r2SCAN run on interstitial O near the a-HfO2/a-InGaZn4O7 interface, amorphous InGaZn4O7 layer, 4.0 Å away from interface 2, bonded to 1 oxygen when the charge is +2 and to 4 zinc when it is -2 (remark: one site in one model; shallow levels aren't counted) finished: stable charge state at the a-InGaZn4O7 VBM = 2 e, q(E_F = E_CBM), a-InGaZn4O7 = -2 e
HSE06 run on W_Zn near the a-Al2O3/a-InGaZn4O7 interface, 0.0 angstroms inside the Al2O3 (amorphous) from interface 1 (remark: one site in one model; shallow levels aren't counted) finished: stable charge state at the a-InGaZn4O7 VBM = 4 e, q(E_F = E_CBM), a-InGaZn4O7 = 3 e